First-principles data

r2SCAN predicts that a neutral Sn-on-Si antisite (site 1 of 2) in SnSi2Ge3 in P3m1 (24-atom cell) has a density of states within about 0.4 eV of the Fermi energy of 0.049 states/eV per atom. r2SCAN predicts that a neutral nitrogen-site vacancy in tetragonal Mo$_2$Ti$_2$CN in I$\bar{4}$m2, No. 119 (periodic cell with 30 atoms) has a density of states within about 0.4 eV of the Fermi energy of 0.665 states/eV per atom. PBEsol gives P substituting for C in rock-salt VC in Fm-3m (1 in 16) a density of states within about 0.4 eV of the Fermi energy of 0.504 states/eV per atom. r2SCAN gives a neutral oxygen interstitial in H-phase AlTi$_2$N (periodic cell with 32 atoms) a density of states within about 0.4 eV of the Fermi energy of 0.413 states/eV per atom.